Calculated properties

At the DFT (r2SCAN) level, ZrPdHg in Pnma shows a formation energy of -0.48 eV/atom.
At the DFT (r2SCAN) level, LiNb2O4H in R-3m shows a formation energy of -2.33 eV/atom.
According to DFT (r2SCAN), NiIr2Ge6 in #164 has a formation energy of -0.18 eV/atom.
At the DFT (r2SCAN) level, RbHf4Zr2TiN8 in #166 shows a formation energy of -1.76 eV/atom.
At the DFT (r2SCAN) level, Mo6Ni16Si7 in Fm-3m shows a formation energy of -0.42 eV/atom.
At the r2SCAN+U level, NaLa2SbO6 in #14 shows a formation energy of -2.91 eV/atom.
According to DFT (r2SCAN), Er5Pd2Cu in #140 has a formation energy of -0.53 eV/atom.
At the hybrid DFT (HSE06) level, MgCdO2 in #122 shows a formation energy of -1.84 eV/atom.
According to r2SCAN+rVV10, Hf8ON2 in #12 has a formation energy of -1.31 eV/atom.
At the r2SCAN+rVV10 level, Cu2NiReTe4 in Fmm2 shows a formation energy of 0.09 eV/atom.
According to r2SCAN+U, CaPbFeGaO5 in #19 has a formation energy of -2.09 eV/atom.
At the DFT (r2SCAN) level, Cr3SiTe3 in #176 shows a formation energy of -0.23 eV/atom.
At the DFT (r2SCAN) level, NbMo2O6 in #136 shows a formation energy of -2.31 eV/atom.
According to DFT (r2SCAN), Hf26Nb2Mo4C19N13 in #47 has a formation energy of -1.30 eV/atom.
At the DFT (r2SCAN) level, LiGaSi2O6 in #15 shows a formation energy of -2.71 eV/atom.
According to DFT (r2SCAN), Nb2Ga2GeSi in #51 has a formation energy of -0.41 eV/atom.